crystal, symmetry, system, theory, remark, result
orthorhombic CoSnAl2, "Cmcm, #63", -, r2SCAN, -, V/N 15.9 A^3/atom
hexagonal Ni3AuSn2, "P6/mmm, #191", "P6/mmm-ordered, unlike-pair fraction 33%", PBEsol, doubtful, D(E) averaged from about 0.4 eV below to about 0.4 eV above EF 0.567 states/eV per atom; total energy with respect to the P6/mmm configuration with 67% unlike-atom pairs -34.02 meV/atom